Calculated properties

formula; space group; system; method; remark; result
[Ni(C3H4N2)2(H2O)4]²⁺ + C3H4N2 ⇌ [Ni(C3H4N2)3(H2O)3]²⁺ + H2O in water; -; ligand, in any protonation state: imidazole; ωB97M-V/SMD//B3LYP-D4 with 12 explicit outer waters; "this method missed its lab check; the method's mean absolute error on like measurements is 2.5 log units"; "log10 of the association constant at 25 °C 2.5; Δ_rG° at 25 °C -14.5 kJ mol⁻¹"
the reaction MoOCl4* → MoOCl3* + Cl* on Mo(110) precovered with 10.7 O per nm²; -; 1.12 nm² cell; harmonic transition-state theory on rev-vdW-DF2; "this method missed its lab check on clean surfaces' barriers; the layer rearranges into a higher form than its reference, and a lower one may exist; an adsorbed state may be short-lived; it may split as it lands; a ligand has nearly left the adsorbed molecule; the layer has a lower arrangement that the search missed; the barrier may be far too high, as the path may not begin at the reactant's lowest pose; a lower path, on which other bonds change too, may exist"; log10 k_b (s⁻¹ per site, unit coverages) at 300 °C -5.2
amorphous Ga2O3 with an O vacancy; -; sample #2, 180 atoms; HISS + transition-state theory with r²SCAN prefactors; "a learned potential made the glass; not checked against measurements; the highest saddle's energy is only estimated"; log10 of the defect diffusion coefficient in cm²/s at 100 °C, with the Fermi level at the CBM and trapping at charge 0 -45.7
chromium adatom on gold (100); -; -; transition-state theory on RPBE with r²SCAN+rVV10's prefactor; "the same calculation in r2SCAN+rVV10 missed its lab check on barriers; the prefactor is assumed, and may be tenfold off"; "rate per path of the adatom exchange mechanism with a surface-layer atom at 25 °C 1.1e+10 s⁻¹; rate per path of the adatom exchange mechanism with a surface-layer atom at 100 °C 3.7e+10 s⁻¹; rate per path of the adatom exchange mechanism with a surface-layer atom at 250 °C 1.4e+11 s⁻¹"
Ni; Fm-3m; interstitial B at the 1/2⟨110⟩ edge dislocation, Burgers vector 1/2⟨110⟩, line along ⟨112⟩, glide plane (111), one defect per 8.7 Å of line; RPBE; -; "shortest interatomic distance to B at the core 1.92 Å; Löwdin charge on B at the dislocation core -1.15 e; Hirshfeld magnetic moment of B at the dislocation core 0.04 Bohr magnetons; lowest-energy site to core center distance 0.6 Å; Voronoi excess volume of its most favourable core site before segregation 1.6 %"
reaction Ir(MeCp)(chd)* → Ir(chd)* + (MeCp)* on Ir(211) precovered with 7.7 NH per nm²; -; 1.82 nm² cell, chd: 1,3-cyclohexadiene; rev-vdW-DF2; the barrier may be far too high, as the path may not begin at the reactant's lowest pose; "length of the breaking Ir-C bond in the transition state 2.46 Å; absolute value of the transition-state imaginary frequency, frozen slab 89 1/cm; total net Bader charge of the adsorbed species in the TS geometry -0.13 e; ZPE difference between transition state and initial state -0.02 eV"
Ga-Zn-O in the amorphous phase (Ga:Zn at. ratio 1:5); -; "Ga atom (bonded to 4 O; 3.90 Å from the defect) at interstitial H (charge -1; as a hydroxyl; nearest metals Zn at 2.4 Å, Zn at 2.6 Å, Zn at 2.7 Å, Zn at 2.7 Å and Zn at 2.7 Å)"; r²SCAN; "not checked against measurements; a learned potential made the glass; metals trap two of the electrons, and in HSE06 such forms are almost never as stable as charge +1; includes a lasting rearrangement of the glass; without the cell's charged background, about 0.2 eV higher per unit of positive charge; with the core hole its sign may differ"; "ΔE_B(Ga 1s, initial state) with respect to the pristine-film Ga average -0.08 eV; ΔE_B(Ga 1s, initial state) with respect to the same site in the defect-free cell -0.17 eV"
gaseous Co(O2CH); -; name: (formato)cobalt; binary-encounter-Bethe (BEB) theory on Hartree-Fock orbitals with an ωB97M-V threshold; not checked against measurements; "σ_ion (total, electron impact, 70 eV) 7.84 Å²; σ_ion (total, electron impact, 100 eV) 8.21 Å²; σ_ion (total, electron impact, 200 eV) 7.45 Å²; σ_ion (total, electron impact, 500 eV) 4.98 Å²; σ_ion (total, electron impact, 1000 eV) 3.20 Å²"
zinc blende gallium monoarsenide; -; As self-interstitial, overall spin moment 0 μB when the defect charge is +1, 1 μB when it is 0, metastable arrangement when it is 0; DD-r²SCAN; -; "offset ΔQ of the potential energy curve minima for charge states +1 and 0 13.50 amu^½ Å; maximum ionic displacement between the +1 and 0 charge states 0.76 Å"
polar orthorhombic (Pca21) Hf0.5Zr0.5O2 with Sr on 3.12% of the cation sites and Ta on 6.25% of the cation sites; -; stress-free, one quasi-random Zr15Hf14Ta2SrO64 cell, single domain, axis 1 the long one and 3 along the polarization as counted from fluorite; GGA-PBEsol; not checked against measurements; "elastic modulus C11 361 GPa; elastic modulus C22 374 GPa; elastic modulus C33 360 GPa; elastic modulus C23 126 GPa; elastic modulus C13 112 GPa; elastic modulus C12 145 GPa"
gadolinium-doped ZrO2, antipolar orthorhombic phase (Pbca), 12.5% of cation sites doped, 3.12% of oxygen sites vacant as compensation; -; polar-phase (111) in-plane lattice, ε_∥ = 0%, this phase in its lowest-energy epitaxial orientation, single quasirandom Zr28Gd4O62 supercell; r²SCAN+rVV10; "not checked against measurements; a more distorted form of the stress-free polar phase is lower"; energy referenced to the polar Pca21 film -17.6 meV per formula unit
bare α-quartz SiO2(0001), closed by siloxane bridges; -; "etch step (*O)3SiF + HF(g) + HF(g) → (*O)2SiF2 + *OH + HF(g) (HF breaking the Si-O back bond, with a second HF as the proton's relay; once the site has reacted with 1 HF), 1.44 nm² cell"; r²SCAN+rVV10; one edge is a state of the slab's back; "E_HOMO (slab, before reaction, vs. vacuum) -8.63 eV; slab LUMO energy vs. vacuum before the reaction step -2.39 eV; vacuum-referenced energy of the slab's highest occupied state after reaction and desorption of any volatile product -8.55 eV; lowest unoccupied energy level of the slab relative to vacuum after the reaction step and removal of any gaseous product -2.38 eV"